Simulation summary

Task: estimate the PBE0-D3(BJ) result for the gas-phase reaction Zr(SiMe3)4 → Zr(SiMe3)3 + SiMe3.
Answer: Zr-Si bond distance to the departing ligand in the reactant complex 2.752 Å, cumulative Wiberg-Mayer bond order of the leaving ligand to the remaining fragment 0.87, relaxed force constant of the breaking bond 103 N/m, sum of Bader atomic charges over the leaving ligand in the reactant -0.40 e and electronic dissociation energy to unrelaxed fragments 241 kJ mol⁻¹

Task: estimate the PBE0-D3(BJ) result for the gas-phase reaction Zr(SiCl3)(NMe2)3 → Zr(NMe2)3 + SiCl3.
Answer: Zr-Si bond distance to the departing ligand in the reactant complex 2.754 Å, cumulative Wiberg-Mayer bond order of the leaving ligand to the remaining fragment 0.67, relaxed force constant of the breaking bond 97 N/m, sum of Bader atomic charges over the leaving ligand in the reactant -0.64 e and electronic dissociation energy to unrelaxed fragments 342 kJ mol⁻¹